DFT results

Within r2SCAN, CeRh2B2C in I4/mmm, no. 139 is found to have a highest magnetic moment on any atom of 0.55 Bohr magnetons, a volume magnetization μ0M of 0.00 T, an abs(P(EF)) of 0.0 % and an energetic preference for ferromagnetism over the lowest-lying alternative ordering of -11 meV per magnetic atom.

Within r2SCAN, GdOsH4 in C2221, no. 20 (remark: the magnetic order is undecided) is found to have a highest magnetic moment on any atom of 6.89 Bohr magnetons, a volume magnetization μ0M of 1.49 T, an abs(P(EF)) of 17 % and an energetic preference for ferromagnetism over the lowest-lying alternative ordering of 1 meV per magnetic atom.